When Na$_2$PbI$_4$ (No. 65) (+2.4% biaxial strain in the (001) plane) is calculated with WC, the calculated E$_g$ (direct) is 3.024 eV.